Calculated properties

crystal, system, method, remark, net Ir growth per cycle (300 °C) [atoms/nm²]
"thermal ALD of Ir on Ir(111) from IrH(PF3)4, then (CH3)2NNH2", "doses: 10 Pa for 2 s then 100 Pa for 10 s, with 5 s purges", a mean-field microkinetic model on optB88-vdW//rev-vdW-DF2 (worse than guessing on published processes), "this model missed its lab check; no growth of Ir; that may be false, as this functional puts deposition too far uphill; not yet steady", 0.12